Calculated properties

| Crystal | Symmetry | Case | Method | Theoretical widest gap near the Fermi level [eV] | Theoretical gap between filled and empty levels [eV] |
|---|---|---|---|---|---|
| ordered Cd₀.₇₅Hg₀.₂₅Se | Pmn2₁ | Tl-on-Hg substitution (TlHg), 1 in 4 | r2SCAN | 0.412 | 0.000 |